Task: estimate the r2SCAN result for monoclinic Sn$_{2}$Li$_{2}$KCsS$_{4}$ in Cm.
Answer: mean bond length at the K site for 8-fold coordination 3.465 angstrom and mean bond length at the Cs site for 8-fold coordination 3.678 angstrom